- (110) face of silicon capped with hydrogen atoms, reaction GeCl2(g) + H* → GeHCl2* (insertion in a surface bond) at a surface Si atom, 1.25 nm² cell: transition-state theory on rev-vdW-DF2//r2SCAN+rVV10 (remark: not checked against measurements) log10 of the rate constant of crossing the barrier in s⁻¹ (from the adsorbed state, 800 °C) 6.1, log10 of the rate constant of crossing the barrier in s⁻¹ (from the adsorbed state, 1000 °C) 7.1
- α-cristobalite SiO₂(101) surface with a single-silanol density of 4.9 nm⁻², reaction O-SiMe3* + BCl3 → O-BCl2* + SiMe3Cl (inhibitor's displacement; following O-H* + SiMe3(NMe2) → O-SiMe3* + HNMe2; the grafted Si is bonded to one O of the surface), 1.63 nm² cell: transition-state theory on ωB97M-V//r2SCAN+rVV10 (remark: not checked against measurements) log10 of the rate constant of crossing the barrier in s⁻¹ (from the adsorbed state, 300 °C) -4.2, log10 of the rate constant of crossing the barrier in s⁻¹ (from the adsorbed state, 400 °C) -1.9